crystal & space group & system & method & remark & result & measured \\
\hline
Mo2GaC MAX phase & P63/mmc & (10-10) surface, 7.9 Å film & HISS & - & vacuum work function 4.20 eV & - \\
Mg$_2$Rh$_3$In (101) surface & #123 & slab thickness = 11.9 Å & HSE06 hybrid DFT & - & calculated band gap 0.00 eV & - \\
Hf3S3Se2Te & - & neutral Hf vacancy (next to 5 S and 1 Se) in a sheet, 27-atom cell, from the pure elements & WC & doubtful: it includes the strain energy of another functional's geometry & ΔE$_f$ 6.35 eV & - \\
Ag2InGaSe2Te2 & C2 & Bi substituting for Se, 1 in 8 & r²SCAN+rVV10 & - & cell spin magnetic moment 1 Bohr magnetons; largest atomic spin magnetic moment 0.254 Bohr magnetons & - \\
beta′-Mg$_9$Si$_5$ & - & point defect $\mathrm{Ag_{Mg}}$ (4-fold site), 1/18 substitution & HSE06 hybrid DFT & - & ΔE$_{sub}$ 0.56 eV & - \\
MgPdGa & #189 & - & HSE06 hybrid DFT & - & calculated band gap 0.00 eV & - \\
ZrGeSeTe3 & Cmc21 & sheet, 2 layers & PET-MAD-S 1.6+D3(BJ) (machine-learned potential) & - & energy of cleavage 0.37 J/m^2 & - \\
α-RbN$_3$ & - & - & r2SCAN meta-GGA & - & a 6.310 Å; cell length c 7.458 Å & a = 6.36 Å (tetragonal) \\
FeIr$_3$ & #221 & point defect $\mathrm{Co_{Fe}}$, 1/8 substitution & r²SCAN+rVV10 & - & DOS near E$_F$ (about ±0.4 eV) 0.881 states/eV per atom; electron spin polarization in an energy window around E$_F$ 15.84 %; cell spin magnetic moment 30.08 Bohr magnetons; largest atomic spin magnetic moment 3.288 Bohr magnetons & - \\
CuFeCoSnGe & #51 & - & PET-OMat-S (machine-learned potential) & - & θ$_D$ from elastic constants 391.9 K & - \\
Sc-Pd-Zn-Ga compound Sc4PdZnGa2 & R-3m, no. 166 & - & DFT (PBEsol) & without LO-TO splitting & maximum zone-center phonon frequency (no LO-TO splitting) 238 1/cm & - \\
Ti$_2$Pt$_2$InSb & #122 & - & HSE06 hybrid DFT & - & calculated largest E$_g$ near the Fermi energy 1.283 eV; calculated ε(lowest unoccupied) − ε(highest occupied) 1.283 eV & - \\
CoPtNi$_2$Al$_2$ & #99 & - & DFT (PBEsol) & - & volume 12.0 Å^3/atom & - \\
Li8N2Te & I41md & Se substituting for N, 1 in 8 & DFT (PBEsol) & - & ΔE$_{sub}$ -0.15 eV & - \\
Fe3CoNi & - & (11-20) film, about 7 Å thick & DFT (PBEsol) & not the ground state & a 4.255 Å; b lattice parameter 10.27 Å; mean NN distance 2.378 Å; thickness d from the bottommost to the topmost atom 6.377 Å & - \\
Ca3La5Se8 & R-3m & neutral Se vacancy (next to 3 Ca and 3 La), 32-atom cell & r2SCAN meta-GGA & - & average outward displacement of the defect's nearest neighbors -0.036 Å; largest displacement of a host atom 0.068 Å & - \\
Li$_2$YO$_6$I & #148 & point defect $\mathrm{Te_{I}}$, 1/4 substitution & DFT (PBEsol) & - & cell spin magnetic moment 1 Bohr magnetons; largest atomic spin magnetic moment 0.130 Bohr magnetons & - \\
ScPd$_7$Ga$_2$ & #139 & - & DFT (PBEsol) & - & DOS near E$_F$ (about ±0.2 eV) 0.193 states/eV per atom; G$_{Hill}$ 50.99 GPa; Hill-averaged Young's modulus 138.2 GPa; elastic tensor component C$_{11}$ 213.4 GPa; elastic tensor component C$_{12}$ 128.3 GPa; elastic tensor component C$_{13}$ 136.4 GPa & - \\
MgY$_2$ (110) surface & #123 & slab thickness = 10.3 Å & mBEEF & doubtful: it includes the strain energy of another functional's geometry & γ$_{surf}$ 0.93 J/m^2 & - \\
AsSeCl & C2/m & sheet, 2 layers & r²SCAN+D3(BJ) & - & energy of cleavage 0.28 J/m^2 & - \\
NaAu$_3$TiTe$_4$ & #215 & - & PBEsol+U & - & calculated largest E$_g$ near the Fermi energy 0.577 eV; calculated ε(lowest unoccupied) − ε(highest occupied) 0.577 eV & - \\
CuSn$_3$O$_4$ & #107 & - & HSE06+D3(BJ) & doubtful & calculated band gap 1.12 eV & - \\
FeIr$_8$ (100) surface & #139 & slab thickness = 8.1 Å & r2SCAN meta-GGA & doubtful & total magnetic moment per atom 0.22 μ_B/atom & - \\
KTaO$_3$ & #12 & - & DD-RSH-CAM & - & calculated largest E$_g$ near the Fermi energy 7.747 eV; calculated ε(lowest unoccupied) − ε(highest occupied) 7.747 eV & KTaO3 (Pm-3m): band gap = 3.6 eV (n-type) \\
orthorhombic CrB (100) surface & - & slab thickness = 4.3 Å & DFT (PBEsol) & - & DOS near E$_F$ (about ±0.2 eV) 1.073 states/eV per atom & - \\
Mg2TiO4 & P-1 & - & DFT (PBEsol) & doubtful & electron effective mass m* 2.13 mₑ & - \\
InGa$_3$Se$_3$S & #6 & - & r²SCAN+D3(BJ) & - & formation enthalpy -0.69 eV/atom & - \\
Ta$_4$WTe$_{10}$ & #8 & point defect $\mathrm{Va_{Te}}^{0}$ (site 2 of 10), 45-atom supercell & HSE06 hybrid DFT & - & DOS near E$_F$ (about ±0.4 eV) 0.435 states/eV per atom & - \\
Rb$_2$SrCaAs$_2$ & #115 & point defect $\mathrm{Va_{Sr}}^{0}$, 24-atom supercell, referenced to the pure elements & SevenNet-0+D3(BJ) (machine-learned potential) & - & ΔE$_f$ 2.55 eV & - \\
TaW$_2$MoS$_8$ & #1 & point defect $\mathrm{S_{W}}^{0}$ (site 1 of 2), 24-atom supercell & r²SCAN+D3(BJ) & - & average outward displacement of the defect's nearest neighbors 0.069 Å; largest displacement of a host atom 0.149 Å & - \\
Ti$_5$Nb$_3$C$_2$N$_6$ & #6 & point defect $\mathrm{Va_{Nb}}^{0}$ (next to 1 C and 5 N), 32-atom supercell & AM05 & - & DOS near E$_F$ (about ±0.4 eV) 0.371 states/eV per atom & - \\
CuGaSiSe$_4$ & #82 & point defect $\mathrm{Li_{i}}^{0}$, 35-atom supercell & r²SCAN+D3(BJ)-ATM & - & calculated largest E$_g$ near the Fermi energy 1.875 eV; calculated ε(lowest unoccupied) − ε(highest occupied) 0.000 eV & - \\